DFT results

(Zr₀.₆₉Si₀.₂₆Hf₀.₀₅)O₂ glass was studied in r2SCAN+rVV10 (remark: a learned potential made the glass), where its glass-limit thermal conductivity at room temperature from Cahill's formula equals 1.0 W m-1 K-1, its high-temperature minimum thermal conductivity (Cahill model) equals 1.2 W m-1 K-1, its compressional wave velocity equals 5.63 km s⁻¹ and its shear wave velocity equals 3.06 km s⁻¹.
Within r2SCAN+rVV10, Al-Ti-O glass (cation ratio Al:Ti = 69:31) (remark: a learned potential made the glass) is found to have a glass-limit thermal conductivity at room temperature from Cahill's formula of 1.4 W m-1 K-1, a high-temperature minimum thermal conductivity (Cahill model) of 1.8 W m-1 K-1, a compressional wave velocity of 7.52 km s⁻¹ and a shear wave velocity of 4.02 km s⁻¹.
Within r2SCAN+rVV10, amorphous As23Te77 (remark: a learned potential made the glass; its conductivities tend to be high) is found to have a glass-limit thermal conductivity at room temperature from Cahill's formula of 0.23 W m-1 K-1, a high-temperature minimum thermal conductivity (Cahill model) of 0.23 W m-1 K-1, a compressional wave velocity of 2.14 km s⁻¹ and a shear wave velocity of 1.17 km s⁻¹.
Si-Al-B-O glass (cation ratio Si:Al:B = 52:35:13) was studied in r2SCAN+rVV10 (remark: a learned potential made the glass), where its glass-limit thermal conductivity at room temperature from Cahill's formula equals 1.1 W m-1 K-1, its high-temperature minimum thermal conductivity (Cahill model) equals 1.3 W m-1 K-1, its compressional wave velocity equals 6.25 km s⁻¹ and its shear wave velocity equals 3.57 km s⁻¹.
amorphous Si59B23Ti18 oxide was studied in r2SCAN+rVV10 (remark: a learned potential made the glass), where its glass-limit thermal conductivity at room temperature from Cahill's formula equals 0.92 W m-1 K-1, its high-temperature minimum thermal conductivity (Cahill model) equals 1.0 W m-1 K-1, its compressional wave velocity equals 5.00 km s⁻¹ and its shear wave velocity equals 3.00 km s⁻¹.
Within r2SCAN+rVV10, Ta-Al-Nb-Si-O glass (cation ratio Ta:Al:Nb:Si = 61:19:12:8) (remark: a learned potential made the glass) is found to have a glass-limit thermal conductivity at room temperature from Cahill's formula of 0.79 W m-1 K-1, a high-temperature minimum thermal conductivity (Cahill model) of 0.85 W m-1 K-1, a compressional wave velocity of 4.07 km s⁻¹ and a shear wave velocity of 2.34 km s⁻¹.
Zr-Al-O glass (cation ratio Zr:Al = 90:10) was studied in r2SCAN+rVV10 (remark: a learned potential made the glass), where its glass-limit thermal conductivity at room temperature from Cahill's formula equals 1.1 W m-1 K-1, its high-temperature minimum thermal conductivity (Cahill model) equals 1.2 W m-1 K-1, its compressional wave velocity equals 5.96 km s⁻¹ and its shear wave velocity equals 3.01 km s⁻¹.
Ti-Mg-O glass (cation ratio Ti:Mg = 51:49) was studied in r2SCAN+rVV10 (remark: a learned potential made the glass), where its glass-limit thermal conductivity at room temperature from Cahill's formula equals 1.3 W m-1 K-1, its high-temperature minimum thermal conductivity (Cahill model) equals 1.6 W m-1 K-1, its compressional wave velocity equals 6.77 km s⁻¹ and its shear wave velocity equals 3.60 km s⁻¹.